Simulation summary

crystal & symmetry & case & theory & remark & result \\
\hline
TiWGe2Si2 & F222 & - & DFT (LDA) & - & mean density of states in a window of roughly ±0.4 eV centred on EF 0.363 states/eV per atom \\
Na4Zn2TiSnS2Se6 & Cm & - & BEEF-vdW & doubtful & orientationally averaged effective hole mass (harmonic average) 1.085 m_0 \\
Ti4FePd3 & P4/mmm & - & EAM (force field) & - & G_Hill 34.80 GPa; aggregate Young's modulus Y (VRH) 95.45 GPa; elastic stiffness c11 181.4 GPa; elastic stiffness c12 76.31 GPa; elastic stiffness c13 116.3 GPa; elastic stiffness c33 133.6 GPa \\
VCr3 & Cmcm & - & r2SCAN+rVV10 & - & mean density of states in a window of roughly ±0.2 eV centred on EF 0.502 states/eV per atom \\
BeZn3S4 & I-42m & (100) surface, 7.8 Å film & r2SCAN+rVV10 & - & electron affinity (EA) 5.2 eV \\
HfWC & P31m & neutral C vacancy (site 2 of 2), 27-atom cell, from the pure elements & DFT-PBEsol & - & defect formation energy 2.7 eV \\
La3Pt2 & R-3 & - & DFT-HSE06 & - & mean density of states in a window of roughly ±0.4 eV centred on EF 0.782 states/eV per atom \\
BaIrPdO6 & P312 & - & DFT-PBEsol & doubtful: the moment doesn't fit the electron count, so bands are partly filled on this k-mesh & mean density of states in a window of roughly ±0.4 eV centred on EF 0.462 states/eV per atom; spin polarisation in the vicinity of the Fermi level 5.58 %; largest atomic spin magnetic moment 0.995 μB \\